First-principles data

Mg3Si2 (P43212) by MS-PBEl (remark: doubtful: it includes the strain energy of another functional's geometry) → formation energy 0.02 eV per atom
PtAg (P4/nmm), (110) surface, 5.9 Å film by CHGNet 0.3.0 (machine-learned potential) → surface energy 0.82 J/m²
Pd₈AuIn₂ (#12) by GGA-PBEsol → lowest optical phonon at the zone centre (negative if imaginary) 82.52 cm⁻¹
Sc₆SbS₄ (#11), Pb_Sb, 1 in 4 by r2SCAN+SOC → density of states within about 0.4 eV of the Fermi level 0.579 states/eV per atom
Ga8As3Sb5 (P1) by GGA-PBEsol → density of states within about 0.4 eV of the Fermi level 0.052 states/eV per atom
La₃P₂ (#166) by GGA-PBEsol → volume 30.9 Å³ per atom
Fe3Co4Al (P4/mmm), Mn substituting for Co, 1 in 16 by r²SCAN (remark: doubtful: it includes the strain energy of another functional's geometry) → substitution energy 1.22 eV
Mg₂NiAg (#123), neutral V_Ni, 32-atom cell by MS1 → density of states within about 0.4 eV of the Fermi level 0.403 states/eV per atom
MgCdZn₆O₈ (#156), neutral Cd_Zn (site 2 of 2), 32-atom cell by GGA-PBEsol → calculated widest gap near the Fermi level 0.628 eV, calculated gap between filled and empty levels 0.628 eV
GaAl₅N₄P₂ (#8), neutral V_Al (site 3 of 5), 24-atom cell, from the pure elements by MACE-MPA-0 (machine-learned potential) → formation energy 3.84 eV
GeSSe (#25) by PET-OMAD-S (machine-learned potential) (remark: doubtful: it includes the strain energy of another functional's geometry) → formation energy -0.23 eV per atom
Zr5NbBC4 (C2/m) by HSE03 → density of states within about 0.4 eV of the Fermi level 0.269 states/eV per atom, energy of mixing from Zr5NbC5 and Zr5NbB5 in the C2/m structure -26.84 meV/atom